Computed values

* MnFe2Co in Pmm2: r2SCAN formation energy -0.02 eV/atom
* orthorhombic BiCoO3 in #62: LDA (remark: doubtful: it includes the strain energy of another functional's geometry) formation energy -1.44 eV/atom
* hexagonal NaFeH3 in #194: HSE06 (remark: doubtful: it includes the strain energy of another functional's geometry) formation energy 0.02 eV/atom
* rhombohedral K2NaYCl6 in #148: PET-MAD-S 1.6+D3(BJ) (machine-learned potential) formation energy -2.49 eV/atom